Simulation summary

We ran LDA on C (space group R-3m) (+2% biaxial strain in the (0001) plane, other dimensions held) and found that its lowest optical phonon at the zone centre (negative if imaginary) is 16.62 cm⁻¹.
We ran PET-MAD-S 1.6 (machine-learned potential) on TaWMoN3 (space group R3) (-0.75% biaxial strain in the (0001) plane) and found that its lowest optical phonon at the zone centre (negative if imaginary) is 158.6 cm⁻¹.
When delafossite CuRhO2 (space group R-3m) (+2.4% biaxial strain in the (0001) plane) is calculated with PBE, the lowest optical phonon at the zone centre (negative if imaginary) is 133.2 cm⁻¹.
We ran r2SCAN+rVV10 on trigonal WMoSe2Te2 (space group P3m1) ((0001) biaxial strain, ε = +1.5%) and found that its lowest optical phonon at the zone centre (negative if imaginary) is 14.79 cm⁻¹.
When hexagonal Li3P (space group P6_3/mmc) is calculated with PBEsol, the lowest optical phonon at the zone centre (negative if imaginary) is 128.0 cm⁻¹.
We ran PET-OMat-S (machine-learned potential) on Mg2Pt (space group P6222) and found that its lowest optical phonon at the zone centre (negative if imaginary) is 38.09 cm⁻¹.
We ran r2SCAN on cubic Cd-In compound Cd3In (space group Pm-3m) and found that its lowest optical phonon at the zone centre (negative if imaginary) is 56.37 cm⁻¹.
When TeSeO6 (space group Pmma) is calculated with PET-OMat-S (machine-learned potential), the lowest optical phonon at the zone centre (negative if imaginary) is -295.5 cm⁻¹.
We ran PET-OMAD-S (machine-learned potential) on rock-salt TiN (space group Fm-3m) (-1.5% biaxial strain in the (001) plane) and found that its lowest optical phonon at the zone centre (negative if imaginary) is 509.9 cm⁻¹.
When BeZnS2 (space group P3m1) (+3% biaxial strain in the (0001) plane, other dimensions held) is calculated with PBE, the lowest optical phonon at the zone centre (negative if imaginary) is 113.7 cm⁻¹ and the mean electronic relative permittivity is 5.478.
We ran optB88-vdW on L10 NiZn (space group P4/mmm) (-1% uniaxial strain along [110]) and found that its lowest optical phonon at the zone centre (negative if imaginary) is 200.8 cm⁻¹.
We ran PET-OMAD-S+D3(BJ) (machine-learned potential) on monoclinic InSe (space group C2/m) ((010) biaxial strain, ε = +0.75%) and found that its lowest optical phonon at the zone centre (negative if imaginary) is 41.43 cm⁻¹.
We ran PET-MAD-S 1.6 (machine-learned potential) on orthorhombic Ge5C3 (space group Pmm2) and found that its lowest optical phonon at the zone centre (negative if imaginary) is 111.6 cm⁻¹.
When TaNbCo4 (space group R-3m) is calculated with MACE-MPA-0 (machine-learned potential), the lowest optical phonon at the zone centre (negative if imaginary) is 69.09 cm⁻¹.
We ran PBE on monoclinic indium gallium antimonide (In3GaSb4) (space group Cm) and found that its lowest optical phonon at the zone centre (negative if imaginary) is 29.40 cm⁻¹.
When trigonal Ga-Al compound GaAl2 (space group P-3m1) is calculated with PBE, the lowest optical phonon at the zone centre (negative if imaginary) is 62.83 cm⁻¹.